Calculated properties

cleavage of the Y–O bond by aqueous OH⁻ in the YCl2(H2O)-OY(OH)2(H2O) cluster model of Y2O3, 3 further explicit waters, etchant at 1 mol/L, hydrolysis by ωB97M-V/SMD//B3LYP-D4 (remark: this method missed its lab check; includes the metal's uptake of water; the metal may hold too few waters; forms with a further bridge, which can be much lower, were left out) => transition-state electronic energy for Y–O bond cleavage relative to separated reactants -147.4 kJ/mol, ΔE_elec of the product complex vs. separated reactants -157.7 kJ/mol
aqueous oxidation of the Si-H bond of Si-H on the dimer of a nine-atom cage cut from Si(100) and capped with H (a cluster model of silicon) by H2O2 with HCl, 3 further explicit waters, etchant at 1 mol/L, its parts already together, one-step oxidation by ωB97M-V/SMD//B3LYP-D4 (remark: this method missed its lab check; probably too high, as this functional overestimates saddles with a long O-O bond) => electronic energy of the transition state relative to the separated reactants (Si-O forms, H-O forms, Si-H breaks, O-O breaks and H transfer) 91.4 kJ/mol